According to DFT-PBEsol, Hf2 Ta3 Ti6 Zr1 (Cmmm) has a formation energy of 0.07 eV/atom.
At the rSCAN level, Be1 Mg1 Se2 (I-42d) (remark: doubtful: it includes the strain energy of another functional's geometry) shows a formation energy of -1.17 eV/atom.
According to DFT-HSE06, ordered Ta0.5Nb0.5W5 (P-1) has a formation energy of -0.06 eV/atom.
According to r2SCAN+rVV10, O5 Si1 W1 (Amm2) (remark: doubtful: it includes the strain energy of another functional's geometry) has a formation energy of -2.24 eV/atom.
At the DFT-r2SCAN level, La2AsSe (P4/mmm) shows a formation energy of -2.10 eV/atom.
At the DFT-r2SCAN level, Al1 Ca1 Zn1 (P4/nmm) shows a formation energy of -0.28 eV/atom.
At the GAM level, Ge2 Hf1 Si6 Ti2 Zr1 (C2) shows a formation energy of -0.82 eV/atom.
At the MS-B86bl level, Ge6 O8 Si1 (F-43m) shows a formation energy of -1.35 eV/atom.
At the PET-OMAD-S (machine-learned potential) level, ordered Mg0.75Zn0.25Se (P-43m) shows a formation energy of -1.07 eV/atom.
At the DFT (LDA) level, Cu1 Ga2 Ni2 Ru1 Ta2 (C222) (remark: doubtful: it includes the strain energy of another functional's geometry) shows a formation energy of -0.28 eV/atom.
At the TM level, Al2 As1 In2 P1 Sb2 (Cm) shows a formation energy of -0.12 eV/atom.
At the PET-MAD-S 1.6 (machine-learned potential) level, Hg3Cd5S5Se3 (P3m1) shows a formation energy of -0.59 eV/atom.